formula & space group & theory & result \\
\hline
CsF$_6$RbTi & P312 & r2SCAN meta-GGA & hull distance 62 meV/atom; cohesive energy E$_c$ 4.75 eV/atom; density 3.12 g/cm³ \\
MgPt$_4$ & Imma & r2SCAN meta-GGA & avg. Bader vol. (Mg) 5.0 Å3; avg. Bader vol. (Pt) 18.2 Å3 \\
Mn3Fe & P4/mmm & r2SCAN meta-GGA & ε″ (interband, 3 eV) 19; ε″ (interband, 5 eV) 6.8 \\
Cd$_2$Y & P6/mmm & r2SCAN meta-GGA & Re(ε) at 633 nm -6.4; ε$_2$ at 633 nm 11 \\